r2SCAN+rVV10 run on CsAu2AsSe4 (I222) finished: quadrupole coupling size (As) = 6.95 MHz, highest NQR line (As) = 3.56 MHz, field gradient Vzz (Se) = 45.8 ×10²¹ V/m², field gradient's asymmetry (Se) = 0.83